Calculated properties

RPBE//rev-vdW-DF2 gives CH₃CH₂OH on EtCp-precovered Mo(110) (2.3 EtCp/nm²) (in-plane cell area 1.75 nm²) (remark: the same calculation in rev-vdW-DF2 missed its lab check on clean surfaces) an adsorption energy (negative if bound) of 0.39 eV. rev-vdW-DF2 gives HCN* → CN* + H*, Al/Cu-terminated η2-CuAl(001), axes b < c < a a C-H distance in the transition state (breaking bond) of 1.29 Å, a magnitude of the transition state's imaginary frequency (rigid slab) of 219 cm-1, a net Bader charge on the adsorbate in the transition state of -1.46 e and a zero-point correction to the forward barrier of -0.14 eV.